Computed values

Q: What does TASK give for monoclinic TaMoS₄ (Pc, No. 7)?
A: The theoretical band gap is 0.00 eV.

Task: estimate the DFT (PBEsol) result for orthorhombic Ti₄SnN₂O (Amm2, No. 38).
Answer: mean atomic volume 11.8 Å^3/atom